Simulation summary

crystal; space group; system; functional; remark; result; experiment
V6CuNi; Pm-3; -; PBEsol; -; formation energy per atom -0.07 eV/atom; -
GeCrTe₃; R3̄, No. 148; -; PBEsol+DMFT; -; calculated VBM–CBM gap 0.57 eV; band gap 0.6 eV (indirect, approximate)
PtScMg; Cmcm, No. 63; -; MACE-MPA-0 (machine-learned potential); -; formation energy per atom -0.89 eV/atom; -
TaMo₂VS₈; Pmm2, No. 25; applied [010]–[100] shear of +4.5%; r2SCAN+rVV10+SOC; -; electronic DOS in a window of about ±0.4 eV centered on the Fermi energy 0.464 states/eV per atom; -
Cd₃BeTeS₃; R3m, No. 160; -; GAM; without LO-TO splitting; highest optical phonon frequency at Γ 412 1/cm; -
HfZnN₂; P3m1, No. 156; -; PET-OMAD-S (machine-learned potential); -; volume per atom 11.8 A^3/atom; -
AlFeMnMo; P4mm, No. 99; -; MACE-MPA-0 (machine-learned potential); -; "Voigt–Reuss–Hill shear modulus 95.23 GPa; Young's modulus E in the Hill approximation 238.5 GPa; C11 241.4 GPa; C12 115.6 GPa; C13 114.7 GPa; C33 273.7 GPa"; -
Ga₂Mo₂LaC; P4/mmm, No. 123; in the LaMo₂Si₂C lattice; r2SCAN+SOC; -; electronic DOS in a window of about ±0.2 eV centered on the Fermi energy 0.493 states/eV per atom; -
rock-salt TiN; Fm-3m; -1.2% biaxial strain in the (111) plane; LDA; -; "product of resistivity and electron mean free path in the ab plane 5.769 10⁻¹⁶ Ω m²; c-axis resistivity–mean free path product 5.934 10⁻¹⁶ Ω m²; elastic strain energy 5.479 meV atom⁻¹; mean in-plane stress σ_∥ (positive = tensile) -7.717 GPa"; -
Hf3ZrC2N2; Pmm2; -; r2SCAN; -; intrinsic resistivity at 300 K 11.9 μΩ cm; -
orthorhombic VInO₄; -; -1.5% biaxial strain parallel to (100); TASK; -; calculated VBM–CBM gap 4.00 eV; -
CdRb₂F₂Br₂; I4/mmm, No. 139; in the Rb₂CdF₂Cl₂ lattice; HSE06; -; calculated minimum vertical band gap 4.734 eV; -